Computed values

Compound; System; Functional; Remark; Site-averaged Ge 2p XPS binding energy shift from the mean peak position inside the Ge (initial-state approximation) [eV]; Lowest initial-state shift ΔEB of the Ge 2p level relative to its mean in the interior of the germanium [eV]; max. initial-state Ge 2p BE shift (vs. mean BE in the Ge interior) [eV]
nitrided GeO2 film on the Ge(001) substrate; model's 2 Ge atoms bonded to three Ge and one N in the Ge in a stack; PBEsol on HSE06 geometries; "atoms' shifts narrowly missed their lab check; one small model of the interface"; 0.03; -0.17; 0.22